First-principles data

CuCl3 [C2/m], uniaxial [001] strain of -1.2% by MACE-MPA-0+D3(BJ) (machine-learned potential) → Γ-point frequency of the computational cell's topmost phonon branch 265.2 1/cm, E(ε) − E(0) 0.097 meV/atom, axial stress under uniaxial loading (tensile positive) -0.129 GPa